At the r²SCAN+rVV10 level, perovskite SrTiO3:Hf (1 Hf_Ti per 4 f.u.) (film orientation: (110), biaxial strain: 0%, SG: P1, axes: pseudocubic, a ≤ b) (remark: not checked against measurements; for one orientation of the dopants) shows an a-axis length of 3.939 angstrom, a lattice parameter b of 3.945 angstrom, a unit cell parameter c of 3.946 angstrom, a volume per formula unit of 61.32 Å³, an average M–X–M angle between connected octahedra of 167.5 ° and a maximum lattice angle deviation from 90° of 0.1 °. According to HSE06 + transition-state theory with r²SCAN prefactors, oxygen vacancy in amorphous InGaZnO4 (cooling rate 270 K/ps) (remark: a learned potential made the glass; not checked against measurements) has a SD over samples of the activation energy for defect diffusion (charge +2, 100–400 °C) of 0.27 eV.